DFT results

Within scalar-relativistic MP2, an isolated pair of neutral He and Mg atoms (lowest electronic state found, head-on collision, by centre-of-mass energy) (remark: not checked against measurements) is found to have a distance of closest approach r0 at E = 1 eV of 1.841 Å, a distance of closest approach r0 at E = 3 eV of 1.361 Å, a distance of closest approach r0 at E = 10 eV of 1.021 Å, a distance of closest approach r0 at E = 30 eV of 0.768 Å, a distance of closest approach r0 at E = 100 eV of 0.4973 Å and a distance of closest approach r0 at E = 300 eV of 0.2864 Å. Mo(CO)6 adsorbed on Si(100)-(2×1) surface with one OH and one H per dimer and all OH groups aligned on one side of the row (supercell area 1.18 nm², p_gas = 10 Pa) was studied in transition-state theory on HSE06-D3(BJ)//r2SCAN+rVV10 (remark: not checked against measurements), where its log10 of the equilibrium fractional coverage of the molecular (non-dissociated) precursor state at 250 °C, ignoring its reactions equals -8.4.